DFT results

r²SCAN gives an In atom (bonded to 6 O at 2.12 to 2.26 Å) in a-InGaZnO₄ obtained at a quenching rate of 3 K ps⁻¹ (quenched structure 1, no defects) (remark: such values missed their lab check, which had only other elements; a learned potential made the glass) a QCC C_Q for In-115 of -142 MHz and an electric field gradient asymmetry parameter of 0.81.